{"compound": "ScTaAu8", "space_group": "No. 83", "method": "hybrid DFT (HSE06)", "remark": "doubtful", "TaAu4–ScAu4 mixing energy (I4/m endmembers as reference) [meV atom⁻¹]": -30.06}